DFT results

| crystal | symmetry | theory | result |
|---|---|---|---|
| Li3PbF7 | Cm | r²SCAN | field gradient Vzz (Pb) -8.47 ×10²¹ V/m²; field gradient's asymmetry (Pb) 0.89 |
| Mg$_{2}$PtSi | P6$_{3}$/mmc | r²SCAN | nearest neighbours (Pt–Si) 2.47 Å; nearest neighbours (Mg–Mg) 2.81 Å |